1. V$_6$O$_7$F$_5$ in #1: HSE theoretical band gap 1.70 eV
2. C9H11ClN4 in P-1: r2SCAN+rVV10 theoretical band gap 3.13 eV